Computed values

[r2SCAN] GaAgSeS (Cc, monoclinic): energy cost of selenium loss to the elemental solid = 0.75 eV per Se atom, first-step mass loss due to Se release = 13.7 %
[r2SCAN] ZrCu4Se4 (I-42m, tetragonal) (remark: the crystal is unstable): energy cost of selenium loss to the elemental solid = 0.00 eV per Se atom
[HSEsol] ordered ZnTe0.25Se0.75 (P-43m, cubic) (remark: the crystal is unstable): energy cost of selenium loss to the elemental solid = 1.673 eV per Se atom
[r2SCAN] IrKSe2 (P-3m1, trigonal): energy cost of selenium loss to the elemental solid = 0.76 eV per Se atom, first-step mass loss due to Se release = 30.4 %
[r2SCAN+rVV10] Rb2TeSe2 (Cmc21): energy cost of selenium loss to the elemental solid = 0.62 eV per Se atom
[r2SCAN] chalcopyrite CuBSe2 (remark: the crystal is unstable): energy cost of selenium loss to the elemental solid = -0.13 eV per Se atom